Compound; Symmetry; System; Method; Closest Sn···Sn contact [Å]; d_min(Sn–Ir) [Å]; Closest Ir···Ir contact [Å]
Ir; Fm-3m; randomly placed Sn atoms on Ir sites, 2.9 per 100 lattice sites; DFT-PBEsol; 2.91; 2.68; 2.64